Simulation summary

We ran DFT (PBEsol) on In substituting for Ag (11-fold site) in YAg6Al4 (space group P-6m2) (1 in 18) and found that its substitution energy E_sub is 0.3 eV.
When orthorhombic SrBF5 (space group Amm2, orthorhombic) is calculated with hybrid DFT (HSE06), the mean atomic volume is 13 Å^3/atom.
When nitrogen substituting for oxygen (NO) (next to 2 H) in monoclinic H2FePO5 (space group C2/c, monoclinic) (3.33% N) is calculated with DFT (PBEsol) (remark: not the ground state; doubtful: the cell isn't fully relaxed), the computed energy separation between the highest filled and lowest empty states is 0.045 eV.
When the monoclinic Sr-Ag-Ga compound Sr2Ag2Ga(1 0 0) surface (space group C2/c, monoclinic) (10.0 Å film) is calculated with SOGGA (remark: doubtful: it includes the strain energy of another functional's geometry), the surface energy is 0.7 J m⁻².